Simulation summary

- diamond cubic silicon, complex of O in an interstitial position and a substitutional Pt impurity (O(i)–Pt(Si)), charge -1, Cs symmetry, local vibrational mode: the highest of 2, an asymmetric Si-O-Si stretch: HSE06 at r²SCAN's lattice vibrational wavenumber in the harmonic approximation using a cell with 64 sites and a single k point 1113 1/cm
- (101)-oriented alpha-cristobalite SiO2 with 4.9 surface NH2 sites per nm², band of the rock of CH2 bonded to C and N (mixed with the rock of CH3 bonded to C; the lower in wavenumber of 2 such; one mode per cell) at the reacting site after the step N-H* + Hf(NEtMe)4 → N-Hf(NEtMe)3* + HNEtMe, in-plane cell area of 1.6 nm²: rev-vdW-DF2 (remark: such values missed their lab check in r2SCAN+rVV10; one of several forms of this termination; the product may have lower forms) harmonic frequency 787 1/cm